Computed values

When an O atom (bonded to 2 In, 1 Ga and 1 Zn; to 1 In, 1 Ga and 1 Zn without the defect; 3.60 Å from the defect) at an O vacancy holding one H (charge +1; as H on metal; the missing O was bonded to 1 In, 1 Ga and 2 Zn; nearest metals Ga at 2.0 Å, Zn at 2.2 Å, Zn at 2.4 Å, In at 3.0 Å and Ga at 3.1 Å) in amorphous InGaZnO4 is calculated with r²SCAN (remark: not checked against measurements; a learned potential made the glass; without the cell's charged background, about 0.2 eV higher per unit of positive charge; with the core hole its sign may differ), the ΔEB(O 1s, initial state) with respect to the pristine-film O average is -0.24 eV and the change in the atom's initial-state O 1s binding energy on introducing the defect is 0.49 eV.
When an O atom (bonded to 3 In and 1 Zn; 3.78 Å from the defect) at an O vacancy holding one H (charge +1; as H on metal; the missing O was bonded to 1 In, 1 Ga and 1 Zn; nearest metals Ga at 1.8 Å, In at 2.3 Å, Zn at 2.6 Å, Ga at 3.3 Å and Zn at 3.5 Å) in amorphous In-Ga-Zn-O (In:Ga:Zn = 2:1:1) is calculated with r²SCAN (remark: not checked against measurements; a learned potential made the glass; without the cell's charged background, about 0.2 eV higher per unit of positive charge; with the core hole its sign may differ), the ΔEB(O 1s, initial state) with respect to the pristine-film O average is 0.20 eV and the change in the atom's initial-state O 1s binding energy on introducing the defect is 0.01 eV.
We ran r²SCAN on an O atom (bonded to 1 In and 3 Zn; 3.24 Å from the defect) at interstitial H (charge -1; as a hydroxyl; nearest metals Ga at 2.4 Å, Zn at 2.6 Å, In at 3.0 Å, Ga at 3.1 Å and Zn at 3.3 Å) in amorphous In-Ga-Zn oxide (In:Ga:Zn = 1:3:2) (remark: not checked against measurements; a learned potential made the glass; metals trap two of the electrons, and in HSE06 such forms are almost never as stable as charge +1; includes a lasting rearrangement of the glass; without the cell's charged background, about 0.2 eV higher per unit of positive charge; with the core hole its sign may differ) and found that its ΔEB(O 1s, initial state) with respect to the pristine-film O average is -0.33 eV and its change in the atom's initial-state O 1s binding energy on introducing the defect is -0.24 eV.
When an O atom (bonded to 3 In; 3.54 Å from the defect) at an O vacancy (charge 0; the missing O was bonded to 3 In and 1 Ga; nearest metals Ga at 1.6 Å, In at 1.8 Å, In at 2.4 Å, In at 2.7 Å and In at 3.4 Å) in amorphous In-Ga-Zn-O (In:Ga:Zn = 3:1:1) is calculated with r²SCAN (remark: not checked against measurements; a learned potential made the glass; with the core hole its sign may differ), the ΔEB(O 1s, initial state) with respect to the pristine-film O average is -0.48 eV and the change in the atom's initial-state O 1s binding energy on introducing the defect is -0.04 eV.